Simulation summary

POFCl2 (P21/c) by rev-vdW-DF2 -> formation energy per atom -1.61 eV/atom